Calculated properties

tetragonal Pb$_4$STe$_2$Se in I4/mmm by DFT (LDA) (remark: doubtful: it includes the strain energy of another functional's geometry) -> energy of mixing from Pb4STe3 and Pb4SSe3 in the P4/mmm structure 11.62 meV/atom
tetragonal Pb$_8$S$_2$TeSe$_5$ in I4/mmm by DFT (LDA) (remark: doubtful: it includes the strain energy of another functional's geometry) -> energy of mixing from Pb4STe3 and Pb4SSe3 in the P4/mmm structure 8.647 meV/atom
Pb4STeSe2 in P4/mmm by DFT-HSE06 -> energy of mixing from Pb4STe3 and Pb4SSe3 in the P4/mmm structure 10.65 meV/atom